Calculated properties

isolated iridium adatom on the (111) surface of rhodium subjected to 3% tensile biaxial strain; PBEsol (remark: functionals disagree on its spin); shortest distance to an Rh atom at the most stable adsorption site: 2.36 Å; adsorption height at the most stable site, measured from the clean surface's topmost atom: 1.47 Å; Bader charge at the most stable site: -0.11 e; absolute Hirshfeld spin moment of the adatom at its most stable site: 0.00 Bohr magnetons; relative energy of the hcp site with respect to the fcc site: -0.208 eV